Formula	Symmetry	Theory	Colour CIELAB (L*)	Colour CIELAB (a*)	Colour CIELAB (b*)	Colour CIELAB (C*)
Ca5Ag6In	#71	r2SCAN	87	0.00	5	5